When the Mg<sub>4</sub>PdBi(001) surface (space group C2/c) (film thickness 7.9 Å) is calculated with HSE06, the WF is 3.87 eV.

When the CaPtGe(100) surface (space group Imm2) (film thickness 10.8 Å) is calculated with PBEsol, the WF is 3.67 eV.

We ran PBEsol on the SrZn<sub>2</sub>GeSi(100) surface (space group I4mm) (film thickness 6.5 Å) and found that its WF is 3.86 eV.

When a sheet of Zr3TaSe7Te (space group Cm) (1 layer) is calculated with rVV10, the WF is 5.09 eV.

When the Ag<sub>4</sub>Sn<sub>2</sub>Se<sub>5</sub>(10-11) surface (space group R-3m) (film thickness 3.6 Å) is calculated with PBEsol, the WF is 5.37 eV.

When the (110) surface of Ag2CuIn4 (space group C2/m) (4.1 Å film) is calculated with r2SCAN, the WF is 4.10 eV.

We ran PBEsol+SOC on the (110) surface of PuTe (space group Fm-3m) (6.5 Å film) and found that its WF is 3.05 eV.

We ran HSE06 on the (0001) surface of Ir (space group R-3m) (13.3 Å film) (remark: doubtful) and found that its WF is 5.42 eV. As measured, Ir (fcc, Fm-3m) has a work function of 5.27 eV.